crystal	space group	case	functional	remark	net f spin on the atom (in its PAW sphere) [electrons]
hafnium zirconium oxide HfZrO$_4$	Pc	C-on-O substitution complexed with a La-on-Zr substitution, polar orthorhombic phase, Hf and Zr in alternate (001) planes, charge 0, spin 1/2, on the O site with 1 Hf and 2 Zr at a mean 2.11 Å, about C1 symmetry, nucleus: Zr with 7 O at 2.00 to 2.45 Å and 1 C at 2.18 Å, 2.18 Å from the atom with the most spin	HSE06	-	0.001
monoclinic ZrO$_2$	-	C-on-O substitution complexed with a Sr-on-Zr substitution, charge +1, spin 1/2, on the O site with 3 Zr at a mean 2.09 Å, about C1 symmetry, nucleus: Sr with 6 O at 2.31 to 2.44 Å and 1 C at 2.54 Å, part of the defect, 2.54 Å from the atom with the most spin	HSE06	this charge is never the stable one	0.002
α-quartz SiO2	P3221	Al on Si's site next to Zr on Si's site, charge 0, spin 1/2, about C1 symmetry, nucleus: Zr with 4 O at 1.90 to 2.03 Å, part of the defect, 2.03 Å from the atom with the most spin	HSE06	HSE06, which gave the structure, may spread the hole too far	0.001